Calculated properties

Task: estimate the PBEsol result for trigonal ScAgSe2 (P3m1).
Answer: second-order elastic constant C13 56.81 GPa, second-order elastic constant C33 106.5 GPa, second-order elastic constant C44 11.36 GPa, ν (Hill average) 0.384, longitudinal acoustic velocity (polycrystalline average) 4.010 km/s and aggregate shear-wave velocity VS 1.741 km/s

Q: What does r2SCAN give for rhombohedral Sc2SbBi (R-3m)?
A: The second-order elastic constant C13 is 48.64 GPa, the second-order elastic constant C33 is 103.5 GPa, the second-order elastic constant C44 is 51.01 GPa, the ν (Hill average) is 0.258, the longitudinal acoustic velocity (polycrystalline average) is 4.218 km/s and the aggregate shear-wave velocity VS is 2.407 km/s.

Q: What does PBEsol give for trigonal Ti2WMoCo8 (P3m1)?
A: The second-order elastic constant C13 is 153.2 GPa, the second-order elastic constant C33 is 419.4 GPa, the second-order elastic constant C44 is 87.59 GPa, the maximum atom-resolved spin moment is 0.791 μB, the ν (Hill average) is 0.300 and the longitudinal acoustic velocity (polycrystalline average) is 6.274 km/s.

Task: estimate the PBEsol result for rhombohedral PbSrSTe (R3m).
Answer: second-order elastic constant C13 34.84 GPa, second-order elastic constant C33 66.75 GPa, second-order elastic constant C44 37.11 GPa, ν (Hill average) 0.270, longitudinal acoustic velocity (polycrystalline average) 3.561 km/s and aggregate shear-wave velocity VS 2.000 km/s

Task: estimate the r2SCAN result for rhombohedral Au3TaS3Te (R3m).
Answer: second-order elastic constant C13 26.32 GPa, second-order elastic constant C33 43.97 GPa, second-order elastic constant C44 21.60 GPa, ν (Hill average) 0.282, longitudinal acoustic velocity (polycrystalline average) 2.776 km/s and aggregate shear-wave velocity VS 1.530 km/s

Q: What does HSE06 give for VRuCoGa (P4mm)?
A: The second-order elastic constant C13 is 127.3 GPa, the second-order elastic constant C33 is 268.8 GPa, the second-order elastic constant C44 is 99.63 GPa, the maximum atom-resolved spin moment is 1.695 μB, the ν (Hill average) is 0.277 and the longitudinal acoustic velocity (polycrystalline average) is 5.926 km/s.

Task: estimate the PBEsol result for CoAu2In2 (P3m1).
Answer: second-order elastic constant C13 79.44 GPa, second-order elastic constant C33 184.6 GPa, second-order elastic constant C44 37.99 GPa, maximum atom-resolved spin moment 0.992 μB, ν (Hill average) 0.380 and longitudinal acoustic velocity (polycrystalline average) 3.561 km/s

Q: What does PBEsol give for tetragonal LaCu2O4 (I41/a)?
A: The second-order elastic constant C13 is 124.8 GPa, the second-order elastic constant C33 is 351.4 GPa, the second-order elastic constant C44 is 47.16 GPa, the maximum atom-resolved spin moment is 0.233 μB, the ν (Hill average) is 0.369 and the longitudinal acoustic velocity (polycrystalline average) is 5.707 km/s.